Simulation summary

Crystal	Theory	Remark	Nearest-neighbor Pd distance at the saddle point of the minimum-barrier hop [Å]	Δz from the clean surface's topmost atom, at the saddle point of the hop with the lowest activation energy [Å]	Bader charge at the saddle point of the lowest-barrier hop [e]	Adatom spin moment magnitude (Hirshfeld) at the lowest-barrier hopping saddle point [μB]
V adatom on Pd(111)	GGA-PBEsol	functionals disagree on its spin	2.16	1.36	1.04	0.00